Calculated properties

When PtNi2Cu3Al6 (Fmm2) is calculated with GGA-PBEsol, the electronic DOS in a window of about ±0.4 eV centered on the Fermi energy is 0.245 states/eV per atom. When Co_Cu (5-fold site) in CaCu2As2 (Cmme) (on 1 of 12 sublattice sites) is calculated with HSE, the electronic DOS in a window of about ±0.4 eV centered on the Fermi energy is 0.240 states/eV per atom. We ran HSE on SnPd7Te8 (P2/m) (middle one of the dopant pairs) and found that its electronic DOS in a window of about ±0.4 eV centered on the Fermi energy is 0.443 states/eV per atom. When Bi_Sn in IrSn2 (Fm-3m) (on 1 of 16 sublattice sites) is calculated with r2SCAN+D3(BJ)+SOC, the electronic DOS in a window of about ±0.4 eV centered on the Fermi energy is 0.385 states/eV per atom. We ran GGA-PBEsol on V_Cs^{0} in Cs2ZnF5 (P4/mmm) (32-atom host supercell) (remark: doubtful: the average over energy may be far from the value at the Fermi level itself, and can even change the other way) and found that its electronic DOS in a window of about ±0.4 eV centered on the Fermi energy is 0.734 states/eV per atom. We ran r²SCAN on Co_Ir in Ba6IrPt2 (R-3) (on 1 of 4 sublattice sites) and found that its electronic DOS in a window of about ±0.4 eV centered on the Fermi energy is 0.697 states/eV per atom. When C_i^{0} in BaCuZn2 (R-3m) (32-atom host supercell) is calculated with BEEF-vdW, the electronic DOS in a window of about ±0.4 eV centered on the Fermi energy is 0.583 states/eV per atom. When a neutral Al vacancy (next to 5 Al and 7 Ti) in Ti4NbAl5 (Cm) (30-atom cell) is calculated with r²SCAN, the electronic DOS in a window of about ±0.4 eV centered on the Fermi energy is 0.789 states/eV per atom. When Y5Pd2Ag (Fmmm) is calculated with MS1, the electronic DOS in a window of about ±0.4 eV centered on the Fermi energy is 1.038 states/eV per atom. We ran BLYP on Ru3Co5Si8 (R3) and found that its electronic DOS in a window of about ±0.4 eV centered on the Fermi energy is 0.599 states/eV per atom, its spin polarization near the Fermi level is -4.07 % and its largest local spin magnetic moment μ_spin is 0.198 μB. We ran HISS+SOC on Y3NiAl3Ge2 (P31m) and found that its electronic DOS in a window of about ±0.4 eV centered on the Fermi energy is 0.361 states/eV per atom. When Cu_Al (3-fold site) in Mg3FeAl9Si5 (P-62m) (on 1 of 18 sublattice sites) is calculated with GGA-PBEsol, the electronic DOS in a window of about ±0.4 eV centered on the Fermi energy is 0.248 states/eV per atom. We ran MS-B86bl on Hf7C3 (R-3m) and found that its electronic DOS in a window of about ±0.4 eV centered on the Fermi energy is 0.575 states/eV per atom. We ran GGA-PBEsol on Ti4CoIr3Ge4 (Pm) and found that its electronic DOS in a window of about ±0.4 eV centered on the Fermi energy is 0.707 states/eV per atom and its enthalpy of mixing ΔH_mix from the Pnma end members TiIrGe and TiCoGe is 4.610 meV/atom. We ran SCAN+rVV10 on a neutral O interstitial in RuRh3Al4 (Pmmm) (32-atom cell) and found that its electronic DOS in a window of about ±0.4 eV centered on the Fermi energy is 0.248 states/eV per atom. When P_As^{0} (next to 2 Nb and 4 Ta) in Ta2Nb4As3P3 (Cm) (36-atom host supercell) is calculated with HSE, the electronic DOS in a window of about ±0.4 eV centered on the Fermi energy is 0.169 states/eV per atom.